MeOH adsorbed on bare β-Si3N4(10-10), coverage 0.76 per nm², intact; rev-vdW-DF2//r2SCAN+rVV10 (remark: not checked against measurements); adsorption energy (negative if bound) -1.74 eV
pristine Ir(111), ordered monolayer of the carboxylic acid C7H5F9O2 (R-COOH → RCOO* + ½ H2, R = 1H,1H,2H,2H-perfluorohexyl); BEEF-vdW on rev-vdW-DF2 geometries (remark: this kind of calculation missed its lab check); packing density with the lowest energy per molecule (out of 2.24, 2.62 and 3.14) 3.14 molecules/nm²
perovskite SrZrO3 with 1 Sr for Zr and 1 O vacancy in 8 formula units, lowest arrangement found, stress-free, space group P1, pseudocubic axes a ≤ b ≤ c; r2SCAN+rVV10 (remark: not checked against measurements; the cell is polar, so this may be a frozen ferroelectric's response; includes local shifts around the defects); ionic polarization from formal charges 11.9 μC/cm²
thermal atomic layer deposition of nickel on Ni(111) from Ni(dmap)2, O2 and NH3 dosed in that order, doses: 10 Pa for 2 s then 100 Pa for 10 s then 100 Pa for 10 s, with 5 s purges, dmap: 1-dimethylamino-2-propoxide; a mean-field microkinetic model on r2SCAN+rVV10//rev-vdW-DF2 (worse than guessing on published processes) (remark: this model missed its lab check; the model has no sink for the precursor's carbon, so any that stays limits growth; saturation is unsure, as dense layers rebuild the surface; no growth of Ni, with solid NiO favoured; that may be false, as this functional puts deposition too far uphill); net Ni growth per cycle (100 °C) 0.00 atoms/nm²